Task: estimate the DFT (r2SCAN) result for CsNO3 [P31].
Answer: rms vibrational amplitude of cesium along a single axis at T = 298 K 0.159 Å, rms vibrational amplitude of nitrogen along a single axis at T = 298 K 0.148 Å and rms vibrational amplitude of oxygen along a single axis at T = 298 K 0.200 Å

Task: estimate the r2SCAN+U and HSE06 result for Mn₃TeO₈ [P1] (remark: signs depend on the cell's orientation).
Answer: piezoelectric constant e31 0.47 C/m2, piezoelectric constant e32 0.36 C/m2, piezoelectric constant e33 -0.12 C/m2, piezoelectric constant e34 0.14 C/m2, piezoelectric constant e35 0.22 C/m2 and piezoelectric constant e36 -0.18 C/m2

Task: estimate the r2SCAN+rVV10 result for LaY₂In₃Te₆ [C2/m] (at T = 300 K).
Answer: frequency at 50% cumulative lattice thermal conductivity 29 cm^-1 and frequency at 90% cumulative lattice thermal conductivity 73 cm^-1

Q: What does hybrid DFT (HSE06) give for CrSeS [P3̄m1]?
A: The high-frequency dielectric constant ε_∞ is 26.5, the refractive index is 5.14, the Δn is 3.426, the below-gap reflectance is 0.455 and the electronic polarizability volume is 12.0 Å³ per formula unit.

Q: What does DFT (r2SCAN) give for La2Mo3O12 [P-421m]?
A: The static dielectric constant is 9.0.

Task: estimate the DFT (r2SCAN) result for Ba₂Sr(BO₃)₂ [R3̄m] (at T = 300 K).
Answer: median mean free path of heat carriers 6.7 nm, median group velocity of heat-carrying phonons 2.2 km s⁻¹ and median phonon scattering time for heat-carrying modes 3.1 ps

Task: estimate the HSE06 + SOC result for hole transport in SrTe₂ [I4/mcm].
Answer: Seebeck coefficient (1e+18 cm⁻³ doping, 600 K) 482 uV/K, Seebeck coefficient (1e+19 cm⁻³ doping, 600 K) 288 uV/K and Seebeck coefficient (1e+20 cm⁻³ doping, 600 K) 119 uV/K

Task: estimate the r2SCAN+rVV10 result for InSiTe [R3̄m] (at T = 600 K).
Answer: v_median of heat carriers along the axis of smallest κ 0.60 km s⁻¹ and median phonon lifetime (heat-carrying modes, minimum-κ direction) 33 ps

Task: estimate the r2SCAN + SOC result for LiBiPd₂O₄ [P4/nmm] (remark: The undoped crystal's own electrons and holes change the coefficient by 10 μV/K or more up to 10¹⁸ per cm³ at 600 K and up to 10¹⁹ at 900 K, and the second set's often at heavier doping and lower temperature too. Those values, of which some even have their sign reversed, hang on the gap, and on giving electrons and holes the same relaxation time. r2SCAN usually makes a gap too narrow. HSE06 gives these bands a gap of 1.66 eV).
Answer: intrinsic charge-carrier density (n_i, 300 K) 2e+14 cm⁻³, intrinsic charge-carrier density (n_i, 600 K) 1.9e+17 cm⁻³ and intrinsic charge-carrier density (n_i, 900 K) 2.7e+18 cm⁻³

Task: estimate the HSE06 + SOC result for conduction-band electrons in MgGa₂Se₂S₂ [R3̄m].
Answer: Seebeck coefficient (1e+18 cm⁻³ doping, 900 K) -436 uV/K, Seebeck coefficient (1e+19 cm⁻³ doping, 900 K) -248 uV/K and Seebeck coefficient (1e+20 cm⁻³ doping, 900 K) -126 uV/K

Task: estimate the DFT (r2SCAN) result for Nb₂FePdSn₂ [I4̄2d].
Answer: powder SHG coefficient 192 pm/V, max. d_SHG (all polarizations parallel) 263 pm/V and Miller's ratio 0.015 pm/V

Q: What does DFT (r2SCAN) give for La₃Ga₅SiO₁₄ [P3]?
A: The Fröhlich polaron constant α of conduction electrons is 2.71, the polaronic binding energy of a conduction electron is 136 meV, the polaron mass for electrons is 0.76 m_e and the mean longitudinal optical phonon energy is 48 meV.

Q: What does DFT (r2SCAN) give for the Bi 4f XPS peak of tetragonal scheelite BiVO₄ [I4₁/a] (reference: bismuth, in space group 166)?
A: The binding energy with respect to the top of the valence band is 157.32 eV, the core-electron binding energy shift (ΔCEBE) is 0.32 eV, the initial-state contribution to the core-level shift is -0.84 eV and the screening contribution to the core-level shift is 1.16 eV.

Task: estimate the DFT (r2SCAN) result for the Ag 3d core level of AgSbO3 [Fd-3m] (reference: silver, in space group 225).
Answer: binding energy with respect to the top of the valence band 366.66 eV, core-electron binding energy shift (ΔCEBE) -1.64 eV, initial-state contribution to the core-level shift -3.39 eV and screening contribution to the core-level shift 1.74 eV

Q: What does r2SCAN+U give for GaV2O5 [C2/c] (remark: without LO-TO splitting)?
A: The highest optical phonon frequency at Γ is 888 cm^-1.

Task: estimate the DFT (r2SCAN) result for SrCaZnP2 [Cmc21] (remark: without LO-TO splitting).
Answer: highest optical phonon frequency at Γ 310 cm^-1

Task: estimate the r2SCAN+rVV10 and r2SCAN result for Cs₂Te₅ [Cmcm].
Answer: vibrational frequency with the highest IR intensity 77 cm^-1, IR intensity of the most intense mode 344 km/mol, total IR intensity 843 km/mol and highest LO frequency of the IR-active modes 172 cm^-1

Q: What does DFT (r2SCAN) give for BaGe7P12 [R-3]?
A: The vibrational Helmholtz free energy at 50 K is 45 meV atom⁻¹, the vibrational Helmholtz free energy at 100 K is 42 meV atom⁻¹, the vibrational Helmholtz free energy at 200 K is 28 meV atom⁻¹, the vibrational Helmholtz free energy at 298 K is 4 meV atom⁻¹, the vibrational Helmholtz free energy at 600 K is -108 meV atom⁻¹ and the vibrational Helmholtz free energy at 1000 K is -316 meV atom⁻¹.

Q: What does r2SCAN+U give for In₂CrF₆ [P1̄] (at T = 300 K)?
A: The cubic-to-harmonic force ratio in percent at classical thermal displacements is 22, the percentage contribution of four-phonon processes to the scattering of heat-carrying phonons is 14 and the off-diagonal contribution to lattice thermal conductivity in percent is 23.

Q: What does DFT (r2SCAN) give for ordered In₀.₇₅Al₀.₂₅N [Cm] (remark: signs depend on the cell's orientation)?
A: The piezoelectric constant e11 is 0.44 C/m2, the piezoelectric constant e12 is -0.62 C/m2, the piezoelectric constant e13 is 0.08 C/m2, the piezoelectric constant e15 is 0.66 C/m2, the piezoelectric constant e24 is 0.05 C/m2 and the piezoelectric constant e26 is -0.48 C/m2.

Task: estimate the DFT (r2SCAN) result for Sc₂VO₄(AsO₄) [I4̄m2] (remark: signs depend on the cell's orientation).
Answer: electronic contribution to the Pockels coefficient r13 -0.32 pm/V and electronic contribution to the Pockels coefficient r51 -0.27 pm/V

Q: What does DFT (r2SCAN) give for Y11Nb3O24 [P1] (remark: without LO-TO splitting)?
A: The highest optical phonon frequency at Γ is 783 cm^-1.

Task: estimate the r2SCAN+rVV10 and r2SCAN result for Ag2CdSiTe2Se2 [C2].
Answer: maximum thickness-shear-mode (TSM) coupling coefficient k² 2.7 %, max. e31,f (clamped film) 0.26 C/m2 and maximum energy harvesting figure of merit 0.7 GPa

Q: What does r2SCAN+rVV10 give for cinnabar-type HgSe?
A: The formation energy per atom is -0.25 eV per atom.
Measurements on HgSe (α, F-43m) find a formation enthalpy of -58 kJ/mol (298 K, average of high-temperature measurements, third law vapour pressure).